Computed values

amorphous SiO2 with 4.1 OH per nm², reaction O-H* + Ru(chd)(CO)3 → O-Ru(CO)3(chd·H)* (Ru(chd)(CO)3 = tricarbonyl(1,3-cyclohexadiene)ruthenium) at a full inhibitor layer of (dimethylamino)trimethylsilane (bound by SiMe3(NMe2) + H* → SiC3H9* + C2H7N; 2.8 per nm²), less one molecule per cell,, 1.45 nm² cell; r²SCAN+rVV10 (remark: one patch of a glass that a learned potential made; the slab has a lower form); reacting H-C distance at the transition state: 1.25 Å; reacting Ru-O distance at the transition state: 2.81 Å; reacting O-H distance at the transition state: 1.45 Å; reacting Ru-C distance at the transition state: 2.46 Å
amorphous HfO2 with 6.7 OH/nm², reaction O-H* + Hf(MeCp)2Me(OMe) → O-Hf(MeCp)2(OMe)* + CH4 (Hf(MeCp)2Me(OMe) = methoxo(methyl)bis(methylcyclopentadienyl)hafnium) at a full inhibitor layer of acetylacetone (enol) (bound by Hacac + OH* → C5H7O2* + H2O; 3.3 per nm²), less one molecule per cell,, surface cell area 1.19 nm²; r²SCAN+rVV10 (remark: an unconfirmed saddle; one patch of a glass that a learned potential made); reacting H-C distance at the transition state: 1.52 Å; reacting Hf-O distance at the transition state: 2.19 Å; reacting O-H distance at the transition state: 1.11 Å; reacting Hf-C distance at the transition state: 2.61 Å
amorphous Si3N4 surface with 4.3 NH2 nm⁻² and 4.3 NH nm⁻², reaction N-H* + Hf(MeCp)2Me2 → N-Hf(MeCp)2Me* + CH4 (Hf(MeCp)2Me2 = dimethylbis(methylcyclopentadienyl)hafnium) at a full inhibitor layer of acetic acid (bound by AcOH + NH2* → C2H3O2* + NH3; 4.3 per nm²), less one molecule per cell,, surface cell area 1.16 nm²; r²SCAN+rVV10 (remark: one patch of a glass that a learned potential made; the slab has a lower form); reacting H-C distance at the transition state: 1.22 Å; reacting Hf-N distance at the transition state: 3.43 Å; reacting N-H distance at the transition state: 1.61 Å; reacting Hf-C distance at the transition state: 2.46 Å
bare Ru(0001), reaction [C2H2N3]H* + Ru(EtCp)2 → [C2H2N3]Ru(EtCp)* + EtCpH (Ru(EtCp)2 = bis(ethylcyclopentadienyl)ruthenium) at a full inhibitor layer of 1,2,4-triazole (bound by triazole → C2H3N3*; 3.8 per nm²), less one molecule per cell,, 1.57 nm² cell; r²SCAN+rVV10 (remark: an unconfirmed saddle); reacting H-C distance at the transition state: 1.29 Å; reacting Ru-N distance at the transition state: 2.20 Å; reacting N-H distance at the transition state: 1.42 Å; reacting Ru-C distance at the transition state (shortest of 5): 2.49 Å; reacting Ru-C distance at the transition state (longest of 5): 3.70 Å